(101) surface of α-cristobalite SiO2 with 4.9 Q³ silanols/nm², band of the Si-O stretch of OH bonded to Hf and Si (one mode per cell) at the reacting site after the step O-Hf(C5H5)(OH)2* + H2O → O-Hf(OH)3* + CpH (earlier: HfCp(NMe2)3 binds at O-H and loses NMe2 as HNMe2, then H2O replaces the grafted group's NMe2 with OH, releasing HNMe2 (twice)), 1.6 nm² cell; r2SCAN+rVV10 (remark: such values missed their lab check in r2SCAN+rVV10; the product may have lower forms); harmonic frequency 892 cm⁻¹; ω_harm (D in place of H) 894 cm⁻¹